| crystal | space group | case | method | remark | WF [eV] |
|---|---|---|---|---|---|
| TiBi2 | I4/mcm | (101) surface, 6.7 Å film | optB86b-vdW | - | 4.32 |
| HfTa5W6 | Immm | (001) surface, 6.8 Å film | r2SCAN+SOC | - | 4.93 |
| ScPdGa (001) surface | #62 | 7.5 Å film | DFT (LDA) | - | 4.36 |
| HfPdSb (010) surface | #62 | 6.5 Å film | BLYP | - | 3.70 |
| Ta2Nb7 (010) surface | #12 | 9.3 Å film | DFT-PBEsol | - | 4.67 |
| VCuAl | - | (001) film, about 8 Å thick, with Au for the outermost Cu | WC | - | 4.96 |
| MoMnFeAl (110) surface | #216 | 4.1 Å film | rMS-RPBEl | doubtful | 4.61 |
| LaRhAl2 | - | (001) film, about 11 Å thick (on the ordered crystal's own axes), with Sn for the outermost Al | DFT-PBEsol | - | 4.13 |
| VFeSb (11-20) surface | #194 | 6.5 Å film | DFT (r2SCAN) | doubtful | 4.35 |
| CoCl3 | - | neutral Cl vacancy in a sheet, 32-atom cell | r2SCAN+rVV10 | doubtful: the cell isn't fully relaxed | 7.24 |
| CoNiCu2 (11-20) surface | #156 | 7.4 Å film | DFT (r2SCAN) | - | 4.35 |
| Au4Al3 (110) surface | #139 | 4.9 Å film | DFT (r2SCAN) | - | 4.73 |
| LaYInGa (110) surface | #216 | 5.3 Å film | DFT-PBEsol | - | 3.14 |
| NbNiB2 (001) surface | #62 | 4.1 Å film | HSE12 | - | 4.70 |
| Rb4PtAs2 | R-3m | (11-20) surface, 14.5 Å film | DFT-PBEsol | - | 2.28 |
| CaPtZn3 (110) surface | #63 | 20.5 Å film | SOGGA | - | 3.96 |
| NiAl12 | Im-3 | (001) surface, 7.5 Å film | MGGAC | - | 4.06 |
| VMo | Pmmn | (010) surface, 13.0 Å film | HISS | - | 4.82 |
| Pd2Au8Ag (100) surface | #12 | 14.0 Å film | HISS | - | 4.90 |
| Ga8Sn (101) surface | #139 | 8.0 Å film | hybrid DFT (HSE06) | - | 4.22 |
| TaNi2Al5 | I4/mmm | (100) surface, 9.8 Å film | r2SCAN+rVV10 | - | 4.57 |
| Mg3Y2Co2 (100) surface | #65 | 9.3 Å film | DFT (r2SCAN) | - | 3.32 |
| YScGa (100) surface | #129 | 10.6 Å film | hybrid DFT (HSE06) | - | 2.87 |
| Y5P4S | I4/m | (100) surface, 8.8 Å film | DFT-PBEsol | - | 3.53 |